Calculated properties

PBE run on CrF3 [R-3c] (remark: in its own antiferromagnetic order) finished: magnetic moment = 0.00 μB per atom
r2SCAN+U run on rhodochrosite (MnCO3) [No. 167] (remark: in its own antiferromagnetic order) finished: magnetic moment = 0.00 μB per atom
RPBE run on spinel FeCr2S4 [No. 227] finished: magnetic moment = 0.29 μB per atom; vs experiment: saturation moment per atom = 0.214 μB (spinel)
LDA run on Fe2MnGa [Fm-3m] (remark: in its own antiferromagnetic order) finished: magnetic moment = 0.00 μB per atom
vdW-DF2 run on EuGa2Se4 [Fddd] finished: magnetic moment = 0.00 μB per atom
PBE+D3 run on RbCoF3 [Pm-3m] (remark: in its own antiferromagnetic order) finished: magnetic moment = 0.00 μB per atom
PBEsol run on GdRh2 [Fd-3m] finished: magnetic moment = 2.34 μB per atom; vs experiment: saturation moment per atom = 2.27 μB (cubic Laves)
r2SCAN0 run on zircon-type EuVO4 finished: magnetic moment = 1.00 μB per atom
HSE06 run on CsCl-type YRh finished: magnetic moment = 0.00 μB per atom
PBEsol run on Ce3Ga3Ge2O10S3 [No. 190] finished: magnetic moment = 0.14 μB per atom
vdW-DF2 run on NiCO3 [R-3c] (remark: in its own antiferromagnetic order) finished: magnetic moment = 0.00 μB per atom
PBE+D3 run on inverse Heusler Fe2CoGa finished: magnetic moment = 1.26 μB per atom; vs experiment: Fe2CoGa (L2_1, Fm-3m): saturation moment per atom = 1.27 μB